Relaxed structures from a DFT study of As substituting for Si at the Σ3 (112)[1-10] symmetric tilt grain boundary in diamond-cubic Si

They can include metastable forms and reference structures, such as a clean host or a free molecule. Learned potentials proposed many of the starting structures, and made any amorphous part.

A periodic cell (AsSi223, charge +1), relaxed in r2SCAN:
224
Lattice="11.549 9.4297 0 -3.8497 9.4297 0 0 0 31.8957" pbc="T T T"
Si -2.78 10.249 0.088
Si 0.859 10.245 0.085
Si 4.919 10.249 0.087
Si 8.558 10.245 0.085
Si 2.887 11.463 0.444
Si 10.586 11.463 0.444
Si -0.959 11.7 0.497
Si 6.74 11.7 0.497
Si 0.894 6.319 1.68
Si 4.879 6.32 1.676
Si -2.187 8.614 1.72
Si 0.267 8.615 1.729
Si 5.512 8.614 1.72
Si 7.966 8.615 1.729
Si 4.744 15.749 1.68
Si 8.729 15.75 1.677
Si -0.966 2.994 2.671
Si 2.89 3.18 2.692
Si 2.889 5.578 2.735
Si 2.884 12.423 2.67
Si 6.739 12.61 2.692
Si 6.738 15.008 2.735
Si -0.965 5.373 2.775
Si 2.884 14.803 2.775
Si 0.988 2.335 3.81
Si 0.935 11.764 3.823
Si 4.838 11.765 3.81
Si 8.634 11.763 3.823
Si -2.81 9.41 3.863
Si 0.878 9.408 3.885
Si 4.889 9.41 3.863
Si 8.578 9.408 3.885
Si 2.894 8.636 4.903
Si 6.744 18.065 4.903
Si -0.968 6.223 4.989
Si 6.731 6.223 4.99
Si 2.889 6.279 4.977
Si 6.739 15.709 4.977
Si -0.978 8.593 5.079
Si 6.721 8.593 5.079
Si 0.965 3.121 6.02
Si 0.957 12.544 6.04
Si 8.656 12.544 6.039
Si 4.815 12.55 6.02
Si 0.97 5.472 6.086
Si 4.801 5.469 6.1
Si 4.82 14.902 6.086
Si 8.651 14.898 6.099
Si -0.954 2.341 7.125
Si -0.974 11.754 7.133
Si 2.896 11.77 7.125
Si 6.726 11.754 7.133
Si 2.906 9.41 7.168
Si 10.606 9.41 7.168
Si -0.984 9.395 7.28
Si 6.715 9.395 7.281
Si 4.804 6.248 8.328
Si 0.968 6.26 8.307
Si 0.984 8.609 8.29
Si 8.684 8.609 8.29
Si 4.817 15.689 8.307
Si 8.655 15.677 8.328
Si -2.911 8.596 8.388
Si 4.788 8.597 8.389
Si -0.948 3.129 9.332
Si 2.871 3.124 9.336
Si 2.901 12.558 9.333
Si 6.721 12.553 9.336
Si -0.954 5.495 9.439
Si 2.876 5.488 9.449
Si 2.896 14.925 9.439
Si 6.726 14.917 9.449
Si 0.959 2.272 10.406
Si 0.964 11.741 10.358
Si 4.809 11.702 10.407
Si 8.664 11.742 10.358
Si 0.978 9.399 10.498
Si 8.677 9.4 10.499
Si -2.897 9.37 10.652
Si 4.8 9.37 10.653
Si -0.93 6.299 11.682
Si 2.853 6.298 11.689
Si 6.766 6.298 11.682
Si -0.888 8.662 11.748
Si 6.81 8.662 11.748
Si 6.703 15.726 11.689
Si 2.816 8.661 11.775
Si 10.517 8.66 11.772
Si 0.961 12.626 12.486
Si 8.661 12.625 12.487
Si 0.961 3.006 12.591
Si 4.807 12.435 12.592
Si 0.96 5.366 12.726
Si 4.811 5.515 12.704
Si 4.808 14.796 12.725
Si 8.662 14.946 12.704
Si 2.962 2.435 13.713
Si 2.807 11.862 13.714
Si 6.811 11.862 13.711
Si 10.509 11.863 13.713
Si -0.275 9.576 13.908
Si 2.189 9.574 13.919
Si 7.425 9.573 13.909
Si 9.888 9.577 13.913
Si 0.961 5.284 15.064
Si 4.808 5.438 15.054
Si 4.807 14.707 15.062
Si 8.659 14.862 15.055
Si -1.008 4.036 15.465
Si 2.931 4.036 15.467
Si 2.835 13.466 15.465
Si 6.78 13.464 15.464
Si -0.854 8.622 16.025
Si 2.776 8.617 16.026
Si 6.832 8.618 16.023
Si 10.476 8.617 16.023
Si 0.958 7.161 16.436
Si 8.657 7.165 16.421
Si -2.889 7.404 16.372
Si 4.806 7.396 16.384
Si -1.029 3.12 17.62
Si 2.953 3.116 17.62
Si 2.811 12.548 17.617
Si 6.798 12.541 17.615
Si -0.267 10.25 17.671
Si 2.189 10.247 17.665
Si 7.42 10.242 17.673
Si 9.873 10.249 17.651
Si 0.959 6.25 18.63
Si 4.808 6.436 18.608
Si 4.755 15.667 18.609
Si 8.71 15.847 18.588
Si 0.962 3.852 18.683
Si 4.809 4.058 18.725
Si 4.81 13.266 18.686
Si 8.653 13.468 18.726
Si -0.924 7.105 19.787
Si 2.858 7.097 19.761
Si 6.745 7.104 19.787
Si -0.87 9.459 19.827
Si 2.805 9.452 19.808
Si 6.811 9.458 19.83
Si 10.511 9.517 19.809
As 6.708 16.526 19.766
Si 0.957 3.154 20.925
Si -2.875 10.223 20.866
Si 4.796 10.221 20.858
Si 0.962 12.637 20.938
Si 4.797 12.578 20.93
Si 8.674 12.636 20.943
Si 0.98 10.268 21.035
Si 8.658 10.261 21.044
Si 2.877 3.955 22.043
Si -0.951 6.311 21.995
Si 2.879 6.308 21.969
Si 6.73 6.31 21.995
Si 6.724 13.366 22.034
Si 6.731 15.721 22.038
Si -0.949 3.957 22.06
Si 2.889 13.387 22.058
Si -2.88 7.099 23.086
Si 0.976 7.107 23.092
Si 4.794 7.089 23.084
Si 8.65 7.114 23.093
Si 4.786 9.449 23.123
Si -2.908 9.457 23.131
Si 0.981 9.467 23.235
Si 8.681 9.472 23.246
Si 6.706 10.252 24.248
Si -0.956 3.185 24.289
Si 2.878 3.172 24.264
Si -0.982 10.253 24.251
Si 2.907 10.262 24.349
Si 2.889 12.612 24.286
Si 6.728 12.603 24.268
Si 10.609 10.265 24.354
Si 0.976 6.306 25.294
Si 4.792 6.301 25.29
Si 4.827 15.734 25.297
Si 8.641 15.729 25.293
Si 0.972 3.942 25.411
Si 4.799 3.934 25.399
Si 4.816 13.37 25.408
Si 8.65 13.363 25.399
Si -0.966 7.119 26.313
Si 6.73 7.12 26.312
Si 2.887 7.16 26.366
Si 6.736 16.591 26.366
Si -0.982 9.461 26.457
Si 6.718 9.463 26.457
Si 2.894 9.491 26.613
Si 10.595 9.492 26.617
Si 0.993 3.133 27.649
Si 0.927 12.561 27.642
Si 4.843 12.562 27.649
Si 8.627 12.562 27.643
Si -2.817 10.199 27.735
Si 0.884 10.197 27.709
Si 4.88 10.199 27.733
Si 8.582 10.198 27.709
Si -0.966 6.233 28.441
Si 6.736 6.234 28.441
Si 2.886 6.424 28.549
Si 6.736 15.853 28.55
Si -0.965 3.915 28.664
Si 2.887 4.065 28.686
Si 2.884 13.345 28.662
Si 6.736 13.494 28.686
Si -2.81 6.998 29.669
Si 0.883 6.997 29.666
Si 4.889 6.998 29.667
Si 4.733 16.427 29.667
Si -2.193 9.285 29.88
Si 0.271 9.286 29.87
Si 5.506 9.286 29.879
Si 7.97 9.286 29.87
Si -0.963 3.994 31.013
Si 2.887 4.148 31.022
Si 2.887 13.424 31.012
Si 6.737 13.577 31.022
Si 0.915 5.396 31.422
Si 4.859 5.396 31.421
Si 4.765 14.826 31.422
Si 8.707 14.825 31.422

A periodic cell (AsSi223, charge +1), relaxed in r2SCAN:
224
Lattice="11.549 9.4297 0 -3.8497 9.4297 0 0 0 31.8957" pbc="T T T"
Si -2.779 10.249 0.085
Si 0.86 10.246 0.082
Si 4.92 10.249 0.084
Si 8.559 10.246 0.082
Si 2.888 11.464 0.442
Si 10.587 11.464 0.442
Si -0.958 11.7 0.494
Si 6.741 11.701 0.494
Si 0.895 6.319 1.679
Si 4.88 6.32 1.675
Si -2.186 8.614 1.718
Si 0.268 8.616 1.727
Si 5.513 8.614 1.717
Si 7.967 8.616 1.727
Si 4.745 15.749 1.678
Si 8.73 15.75 1.676
Si -0.965 2.994 2.668
Si 2.89 3.181 2.689
Si 2.889 5.579 2.733
Si 2.885 12.423 2.668
Si 6.74 12.61 2.69
Si 6.739 15.008 2.734
Si -0.963 5.373 2.774
Si 2.885 14.803 2.773
Si 0.99 2.335 3.808
Si 0.936 11.764 3.821
Si 4.838 11.765 3.808
Si 8.635 11.764 3.821
Si -2.809 9.41 3.861
Si 0.879 9.409 3.883
Si 4.89 9.41 3.86
Si 8.578 9.409 3.882
Si 2.895 8.636 4.899
Si 6.745 18.066 4.9
Si -0.966 6.223 4.989
Si 6.732 6.224 4.987
Si 2.89 6.28 4.975
Si 6.739 15.709 4.976
Si -0.977 8.593 5.077
Si 6.722 8.593 5.076
Si 0.966 3.12 6.019
Si 0.957 12.545 6.037
Si 8.657 12.544 6.037
Si 4.816 12.55 6.018
Si 0.973 5.471 6.086
Si 4.802 5.469 6.097
Si 4.819 14.902 6.086
Si 8.651 14.898 6.098
Si -0.953 2.341 7.124
Si -0.972 11.754 7.131
Si 2.896 11.771 7.122
Si 6.726 11.754 7.13
Si 2.907 9.411 7.164
Si 10.607 9.41 7.165
Si -0.984 9.394 7.279
Si 6.717 9.395 7.277
Si 4.806 6.25 8.325
Si 0.968 6.259 8.309
Si 0.986 8.609 8.286
Si 8.684 8.61 8.288
Si 4.819 15.69 8.308
Si 8.655 15.677 8.326
Si -2.911 8.596 8.388
Si 4.789 8.598 8.385
Si -0.949 3.128 9.331
Si 2.869 3.122 9.336
Si 2.904 12.558 9.331
Si 6.724 12.554 9.333
Si -0.954 5.495 9.439
Si 2.881 5.486 9.448
Si 2.894 14.924 9.438
Si 6.728 14.918 9.449
Si 0.965 11.735 10.347
Si 0.958 2.27 10.405
Si 4.812 11.702 10.404
Si 8.664 11.742 10.359
Si 0.976 9.393 10.496
Si 8.681 9.4 10.495
Si 4.804 9.371 10.648
Si -2.9 9.368 10.651
Si -0.937 6.299 11.681
Si 2.836 6.308 11.691
Si 6.787 6.311 11.684
Si -0.89 8.662 11.749
Si 6.812 8.674 11.749
Si 6.71 15.73 11.687
Si 2.82 8.67 11.772
Si 10.515 8.663 11.777
Si 0.961 12.602 12.485
Si 8.662 12.627 12.486
Si 0.95 3.005 12.589
Si 4.813 5.489 12.639
Si 4.821 12.438 12.588
Si 0.951 5.363 12.728
Si 4.819 14.795 12.727
Si 8.661 14.945 12.711
Si 2.954 2.421 13.704
Si 2.818 11.854 13.705
Si 6.816 11.867 13.716
Si 10.503 11.861 13.719
Si -0.276 9.563 13.915
Si 2.187 9.571 13.918
Si 7.429 9.579 13.908
Si 9.893 9.572 13.924
Si 0.948 5.299 15.063
As 4.81 5.438 15.053
Si 4.821 14.731 15.062
Si 8.66 14.869 15.06
Si -1.013 4.028 15.475
Si 2.882 3.995 15.476
Si 2.889 13.427 15.475
Si 6.782 13.46 15.476
Si -0.866 8.616 16.03
Si 2.762 8.614 16.025
Si 6.856 8.621 16.021
Si 10.477 8.616 16.031
Si -2.893 7.395 16.395
Si 4.813 7.441 16.439
Si 0.95 7.16 16.454
Si 8.661 7.161 16.454
Si -1.036 3.108 17.626
Si 2.955 3.107 17.643
Si 2.817 12.539 17.639
Si 6.802 12.542 17.63
Si -0.268 10.238 17.68
Si 2.187 10.242 17.676
Si 7.426 10.244 17.685
Si 9.883 10.242 17.671
Si 0.954 6.25 18.647
Si 4.814 6.436 18.643
Si 4.81 15.682 18.648
Si 8.661 15.866 18.621
Si 0.952 3.852 18.688
Si 4.812 4.058 18.731
Si 4.814 13.285 18.691
Si 8.661 13.486 18.729
Si -0.941 7.096 19.779
Si 2.852 7.098 19.769
Si 6.769 7.101 19.784
Si -0.882 9.453 19.839
Si 2.81 9.453 19.821
Si 6.818 9.456 19.842
Si 10.506 9.451 19.815
Si 6.711 16.526 19.767
Si 0.951 0.795 20.857
Si 0.958 3.151 20.931
Si 4.804 10.226 20.862
Si 0.965 12.637 20.949
Si 4.807 12.582 20.933
Si 8.664 12.638 20.944
Si 0.974 10.266 21.035
Si 8.677 10.268 21.036
Si 2.875 3.96 22.042
Si -0.96 6.317 21.995
Si 2.882 6.311 21.979
Si 6.74 6.317 21.999
Si 6.727 13.389 22.042
Si 6.732 15.741 21.976
Si -0.955 3.963 22.054
Si 2.897 13.393 22.057
Si 0.97 7.108 23.089
Si 4.801 7.092 23.084
Si 8.672 7.108 23.09
Si -2.909 9.451 23.123
Si 4.79 9.452 23.127
Si 8.651 16.52 23.082
Si 0.981 9.467 23.237
Si 8.681 9.467 23.237
Si -0.988 10.252 24.246
Si 6.713 10.253 24.247
Si -0.958 3.184 24.283
Si 2.88 3.172 24.263
Si 2.908 10.265 24.347
Si 10.608 10.265 24.346
Si 2.891 12.614 24.285
Si 6.729 12.602 24.263
Si 0.976 6.309 25.293
Si 4.795 6.303 25.291
Si 4.825 15.738 25.293
Si 8.645 15.733 25.289
Si 0.971 3.944 25.405
Si 4.8 3.936 25.397
Si 4.821 13.373 25.406
Si 8.65 13.366 25.395
Si -0.967 7.12 26.314
Si 6.733 7.12 26.314
Si 2.887 7.161 26.363
Si 6.737 16.59 26.363
Si -0.981 9.462 26.454
Si 6.719 9.462 26.455
Si 2.895 9.492 26.611
Si 10.595 9.492 26.61
Si 0.994 3.134 27.645
Si 0.929 12.563 27.639
Si 4.843 12.564 27.646
Si 8.628 12.563 27.638
Si -2.818 10.201 27.73
Si 0.885 10.199 27.706
Si 4.881 10.201 27.731
Si 8.585 10.199 27.705
Si -0.964 6.235 28.442
Si 6.736 6.235 28.442
Si 2.887 6.425 28.548
Si 6.737 15.855 28.547
Si -0.964 3.916 28.66
Si 2.887 4.066 28.683
Si 2.885 13.346 28.661
Si 6.737 13.496 28.682
Si -2.81 6.999 29.668
Si 0.885 6.998 29.666
Si 4.889 6.999 29.668
Si 4.735 16.428 29.666
Si -2.193 9.287 29.875
Si 0.271 9.287 29.866
Si 5.507 9.287 29.875
Si 7.971 9.287 29.866
Si -0.962 3.995 31.011
Si 2.888 4.149 31.019
Si 2.888 13.425 31.011
Si 6.738 13.578 31.019
Si 0.917 5.396 31.421
Si 4.859 5.396 31.42
Si 4.766 14.826 31.421
Si 8.709 14.825 31.42

A periodic cell (AsSi223, charge +1), relaxed in r2SCAN:
224
Lattice="11.549 9.4297 0 -3.8497 9.4297 0 0 0 31.8957" pbc="T T T"
Si -2.78 10.249 0.085
Si 0.859 10.245 0.083
Si 4.919 10.249 0.085
Si 8.558 10.245 0.083
Si 2.887 11.463 0.443
Si 10.586 11.463 0.443
Si -0.959 11.7 0.495
Si 6.74 11.7 0.495
Si 0.895 6.319 1.679
Si 4.88 6.321 1.675
Si -2.186 8.614 1.719
Si 0.267 8.616 1.728
Si 5.513 8.614 1.718
Si 7.966 8.616 1.727
Si 4.744 15.749 1.679
Si 8.729 15.75 1.675
Si -0.965 2.994 2.669
Si 2.89 3.181 2.691
Si 2.889 5.579 2.733
Si 2.884 12.424 2.669
Si 6.739 12.61 2.691
Si 6.739 15.008 2.733
Si -0.965 5.374 2.774
Si 2.885 14.803 2.773
Si 0.989 2.336 3.809
Si 0.936 11.764 3.822
Si 4.838 11.765 3.809
Si 8.634 11.764 3.822
Si -2.809 9.411 3.861
Si 0.879 9.409 3.883
Si 4.89 9.411 3.861
Si 8.578 9.409 3.883
Si 2.895 8.636 4.901
Si 6.744 18.066 4.901
Si -0.968 6.224 4.989
Si 6.732 6.224 4.988
Si 2.89 6.28 4.976
Si 6.739 15.71 4.975
Si -0.977 8.594 5.078
Si 6.721 8.594 5.077
Si 0.966 3.121 6.019
Si 0.958 12.545 6.038
Si 8.656 12.545 6.038
Si 4.816 12.551 6.019
Si 0.971 5.473 6.084
Si 4.802 5.47 6.098
Si 4.82 14.903 6.085
Si 8.651 14.899 6.098
Si -0.953 2.342 7.124
Si -0.973 11.755 7.132
Si 2.896 11.772 7.124
Si 6.726 11.755 7.132
Si 2.907 9.412 7.166
Si 10.606 9.411 7.166
Si -0.983 9.396 7.28
Si 6.717 9.396 7.279
Si 4.806 6.249 8.326
Si 0.968 6.261 8.306
Si 0.986 8.61 8.289
Si 8.685 8.61 8.288
Si 4.818 15.691 8.305
Si 8.655 15.678 8.327
Si -2.911 8.598 8.387
Si 4.789 8.598 8.387
Si -0.948 3.13 9.331
Si 2.872 3.125 9.336
Si 2.903 12.56 9.332
Si 6.722 12.555 9.335
Si -0.953 5.497 9.437
Si 2.878 5.489 9.447
Si 2.897 14.927 9.438
Si 6.726 14.919 9.449
Si 0.96 2.273 10.405
Si 0.966 11.744 10.358
Si 4.81 11.703 10.406
Si 8.664 11.743 10.357
Si 0.978 9.401 10.498
Si 8.679 9.401 10.496
Si -2.9 9.371 10.65
Si 4.805 9.372 10.651
Si -0.933 6.299 11.68
Si 2.854 6.297 11.687
Si 6.771 6.301 11.681
Si -0.89 8.662 11.744
Si 6.814 8.664 11.748
Si 6.705 15.729 11.688
Si 2.82 8.66 11.77
Si 10.516 8.662 11.774
Si 0.961 12.628 12.487
Si 8.663 12.629 12.485
Si 0.956 3.008 12.589
Si 4.817 12.438 12.591
Si 0.958 5.368 12.722
Si 4.814 5.519 12.702
Si 4.81 14.797 12.727
Si 8.661 14.948 12.706
Si 2.959 2.439 13.71
Si 2.813 11.867 13.711
Si 6.817 11.866 13.713
Si 10.507 11.864 13.714
Si -0.28 9.579 13.904
Si 2.18 9.586 13.908
Si 7.429 9.578 13.906
Si 9.892 9.576 13.919
Si 0.954 5.279 15.058
Si 4.801 5.443 15.053
Si 4.817 14.718 15.065
Si 8.662 14.87 15.055
Si -1.015 4.034 15.469
Si 2.928 4.039 15.464
Si 2.839 13.477 15.455
Si 6.785 13.466 15.469
Si -0.863 8.612 16.012
Si 2.77 8.556 15.985
Si 6.849 8.626 16.021
Si 10.476 8.617 16.026
Si 0.938 7.144 16.45
Si 8.658 7.161 16.44
Si -2.896 7.395 16.394
Si 4.832 7.398 16.398
Si -1.036 3.109 17.618
Si 2.95 3.127 17.619
Si 6.813 12.54 17.619
Si 2.819 12.614 17.627
Si -0.345 10.241 17.685
As 2.18 10.248 17.666
Si 7.436 10.244 17.674
Si 9.888 10.244 17.666
Si 0.949 6.241 18.644
Si 4.821 6.441 18.62
Si 4.804 15.682 18.634
Si 8.658 15.864 18.618
Si 0.95 3.842 18.69
Si 4.796 4.058 18.743
Si 4.832 13.277 18.696
Si 8.664 13.485 18.727
Si -0.945 7.083 19.781
Si 2.856 7.079 19.753
Si 6.766 7.093 19.781
Si 6.827 9.45 19.827
Si 10.502 9.446 19.809
Si 6.707 16.52 19.764
Si -0.89 9.437 19.851
Si 2.805 9.433 19.869
Si 0.941 0.792 20.861
Si 0.955 3.149 20.932
Si 4.821 10.232 20.855
Si 4.809 12.586 20.938
Si 8.664 12.634 20.941
Si 0.958 10.276 21.041
Si 8.676 10.265 21.035
Si 0.964 12.643 20.956
Si 2.87 3.96 22.044
Si -0.963 6.31 21.998
Si 2.88 6.314 21.977
Si 6.741 6.317 21.997
Si 6.731 13.388 22.045
Si 6.729 15.739 21.974
Si -0.958 3.956 22.057
Si 2.897 13.393 22.062
Si 0.967 7.102 23.09
Si 4.801 7.088 23.082
Si 8.671 7.105 23.091
Si -2.912 9.446 23.126
Si 4.786 9.447 23.123
Si 8.647 16.516 23.083
Si 0.979 9.461 23.241
Si 8.679 9.464 23.235
Si -0.991 10.253 24.245
Si 6.711 10.251 24.244
Si -0.959 3.181 24.286
Si 2.877 3.173 24.266
Si 2.907 10.264 24.346
Si 10.605 10.262 24.348
Si 2.891 12.613 24.289
Si 6.728 12.6 24.265
Si 0.975 6.306 25.295
Si 4.793 6.302 25.291
Si 4.824 15.736 25.294
Si 8.643 15.73 25.291
Si 0.968 3.941 25.408
Si 4.799 3.935 25.399
Si 4.82 13.371 25.409
Si 8.649 13.363 25.398
Si -0.969 7.118 26.314
Si 6.731 7.118 26.314
Si 2.886 7.159 26.364
Si 6.736 16.588 26.364
Si -0.981 9.46 26.454
Si 6.715 9.459 26.453
Si 2.894 9.489 26.611
Si 10.593 9.489 26.611
Si 0.992 3.132 27.648
Si 0.927 12.561 27.641
Si 4.842 12.562 27.648
Si 8.627 12.56 27.641
Si -2.819 10.199 27.731
Si 0.883 10.197 27.706
Si 4.88 10.199 27.731
Si 8.582 10.197 27.704
Si -0.965 6.233 28.442
Si 6.734 6.233 28.442
Si 2.886 6.424 28.549
Si 6.736 15.853 28.549
Si -0.966 3.914 28.662
Si 2.886 4.064 28.684
Si 2.884 13.344 28.662
Si 6.736 13.494 28.684
Si -2.811 6.998 29.668
Si 0.883 6.997 29.666
Si 4.888 6.998 29.668
Si 4.733 16.426 29.666
Si -2.193 9.285 29.876
Si 0.271 9.286 29.868
Si 5.505 9.285 29.877
Si 7.969 9.286 29.867
Si -0.963 3.994 31.012
Si 2.887 4.148 31.021
Si 2.886 13.424 31.012
Si 6.737 13.578 31.021
Si 0.916 5.396 31.422
Si 4.858 5.395 31.421
Si 4.765 14.826 31.421
Si 8.708 14.825 31.421

A periodic cell (AsSi223, charge +1), relaxed in r2SCAN:
224
Lattice="11.549 9.4297 0 -3.8497 9.4297 0 0 0 31.8957" pbc="T T T"
Si -2.779 10.248 0.085
Si 0.86 10.245 0.083
Si 4.92 10.248 0.085
Si 8.559 10.245 0.083
Si 2.888 11.463 0.443
Si 10.587 11.463 0.443
Si -0.959 11.699 0.495
Si 6.741 11.7 0.495
Si 0.895 6.319 1.679
Si 4.88 6.32 1.675
Si -2.187 8.614 1.718
Si 0.267 8.615 1.727
Si 5.513 8.614 1.718
Si 7.967 8.615 1.727
Si 4.745 15.748 1.679
Si 8.729 15.75 1.675
Si -0.965 2.993 2.669
Si 2.89 3.18 2.69
Si 2.889 5.579 2.733
Si 2.884 12.423 2.669
Si 6.74 12.61 2.691
Si 6.739 15.008 2.733
Si -0.965 5.373 2.773
Si 2.885 14.803 2.773
Si 0.988 2.335 3.808
Si 0.935 11.764 3.822
Si 4.838 11.765 3.809
Si 8.635 11.764 3.822
Si -2.81 9.41 3.861
Si 0.878 9.408 3.883
Si 4.889 9.41 3.861
Si 8.578 9.408 3.883
Si 2.894 8.636 4.901
Si 6.744 18.066 4.901
Si -0.968 6.223 4.988
Si 6.731 6.224 4.988
Si 2.889 6.28 4.975
Si 6.739 15.709 4.976
Si -0.978 8.593 5.077
Si 6.721 8.593 5.077
Si 0.965 3.121 6.018
Si 0.957 12.545 6.038
Si 8.656 12.545 6.038
Si 4.815 12.551 6.019
Si 0.97 5.472 6.084
Si 4.801 5.469 6.097
Si 4.82 14.902 6.085
Si 8.651 14.899 6.098
Si -0.954 2.341 7.124
Si -0.974 11.754 7.131
Si 2.895 11.771 7.125
Si 6.725 11.755 7.131
Si 2.906 9.411 7.166
Si 10.605 9.411 7.166
Si -0.984 9.395 7.278
Si 6.715 9.396 7.278
Si 4.805 6.248 8.326
Si 0.968 6.26 8.305
Si 0.984 8.609 8.288
Si 8.683 8.61 8.288
Si 4.817 15.69 8.305
Si 8.654 15.678 8.327
Si -2.911 8.597 8.387
Si 4.788 8.597 8.387
Si -0.949 3.129 9.331
Si 2.871 3.124 9.334
Si 2.902 12.56 9.332
Si 6.721 12.555 9.334
Si -0.954 5.496 9.437
Si 2.877 5.489 9.446
Si 2.896 14.927 9.438
Si 6.725 14.919 9.448
Si 0.96 2.272 10.404
Si 0.963 11.743 10.357
Si 4.809 11.703 10.406
Si 8.662 11.743 10.357
Si 0.979 9.401 10.497
Si 8.676 9.401 10.496
Si 4.803 9.371 10.65
Si -2.902 9.371 10.651
Si -0.933 6.297 11.681
Si 2.854 6.297 11.686
Si 6.769 6.301 11.681
Si -0.891 8.66 11.743
Si 6.81 8.665 11.749
Si 6.702 15.73 11.687
Si 2.819 8.66 11.769
Si 10.513 8.663 11.773
Si 0.963 12.626 12.486
Si 8.659 12.629 12.485
Si 0.953 3.006 12.589
Si 4.813 12.439 12.589
Si 0.961 5.366 12.722
Si 4.812 5.517 12.703
Si 4.809 14.798 12.726
Si 8.659 14.949 12.704
Si 2.957 2.435 13.707
Si 2.812 11.868 13.713
Si 6.813 11.868 13.714
Si 10.503 11.864 13.714
Si -0.264 9.582 13.898
Si 2.196 9.58 13.912
Si 7.423 9.578 13.909
Si 9.886 9.577 13.916
Si 0.953 5.277 15.059
Si 4.813 5.443 15.054
Si 4.812 14.719 15.063
Si 8.662 14.87 15.053
Si -1.016 4.034 15.469
Si 2.935 4.04 15.455
Si 2.841 13.472 15.462
Si 6.78 13.469 15.47
Si -0.858 8.556 15.982
Si 2.776 8.609 16.014
Si 6.839 8.623 16.023
Si 10.465 8.621 16.024
Si 0.974 7.143 16.449
Si 8.652 7.161 16.44
Si -2.914 7.394 16.399
Si 4.815 7.399 16.392
Si -1.045 3.107 17.616
Si 2.954 3.181 17.63
Si 6.801 12.543 17.622
Si 2.821 12.557 17.614
As -0.264 10.243 17.674
Si 2.261 10.244 17.676
Si 7.423 10.245 17.675
Si 9.875 10.244 17.665
Si 0.968 6.241 18.642
Si 4.817 6.443 18.617
Si 4.804 15.681 18.635
Si 8.652 15.862 18.62
Si 0.935 3.837 18.695
Si 4.829 4.059 18.743
Si 4.814 13.281 18.689
Si 8.657 13.483 18.727
Si -0.94 7.075 19.765
Si 2.865 7.082 19.769
Si 6.765 7.095 19.778
Si 2.817 9.437 19.828
Si 10.496 9.446 19.805
Si 6.819 9.451 19.832
Si 6.703 16.521 19.765
Si -0.877 9.43 19.891
Si 0.934 0.798 20.854
Si 0.957 3.152 20.938
Si 4.812 10.226 20.863
Si 4.807 12.582 20.93
Si 8.661 12.635 20.941
Si 0.991 10.274 21.041
Si 8.673 10.265 21.034
Si 0.968 12.642 20.955
Si 2.876 3.956 22.049
Si -0.959 6.318 21.996
Si 2.885 6.307 21.981
Si 6.741 6.317 21.994
Si 6.727 13.386 22.043
Si 6.729 15.738 21.974
Si -0.96 3.961 22.055
Si 2.901 13.392 22.062
Si 0.973 7.102 23.091
Si 4.804 7.087 23.085
Si 8.671 7.105 23.091
Si -2.905 9.445 23.123
Si 4.792 9.447 23.126
Si 8.648 16.516 23.08
Si 0.982 9.46 23.241
Si 8.68 9.464 23.234
Si -0.987 10.25 24.246
Si 6.714 10.251 24.247
Si -0.958 3.185 24.284
Si 2.88 3.169 24.268
Si 2.912 10.263 24.348
Si 10.608 10.264 24.342
Si 2.893 12.612 24.288
Si 6.729 12.6 24.263
Si 0.976 6.305 25.295
Si 4.796 6.301 25.292
Si 4.826 15.735 25.293
Si 8.645 15.73 25.289
Si 0.97 3.941 25.408
Si 4.802 3.934 25.4
Si 4.822 13.371 25.409
Si 8.65 13.363 25.397
Si -0.967 7.117 26.314
Si 6.734 7.118 26.315
Si 2.888 7.158 26.364
Si 6.738 16.588 26.362
Si -0.98 9.458 26.455
Si 6.719 9.459 26.454
Si 2.895 9.489 26.611
Si 10.597 9.49 26.607
Si 0.994 3.132 27.648
Si 0.929 12.56 27.642
Si 4.843 12.562 27.647
Si 8.628 12.561 27.64
Si -2.818 10.198 27.73
Si 0.885 10.197 27.706
Si 4.882 10.198 27.731
Si 8.585 10.197 27.704
Si -0.964 6.232 28.442
Si 6.736 6.233 28.442
Si 2.888 6.423 28.549
Si 6.737 15.854 28.547
Si -0.965 3.914 28.662
Si 2.888 4.064 28.684
Si 2.886 13.344 28.663
Si 6.737 13.494 28.683
Si -2.81 6.997 29.668
Si 0.884 6.996 29.666
Si 4.89 6.997 29.668
Si 4.735 16.426 29.666
Si -2.193 9.285 29.876
Si 0.272 9.285 29.868
Si 5.507 9.285 29.876
Si 7.972 9.286 29.866
Si -0.962 3.994 31.012
Si 2.888 4.147 31.021
Si 2.888 13.424 31.012
Si 6.738 13.577 31.02
Si 0.916 5.395 31.421
Si 4.859 5.395 31.42
Si 4.767 14.825 31.421
Si 8.708 14.825 31.42
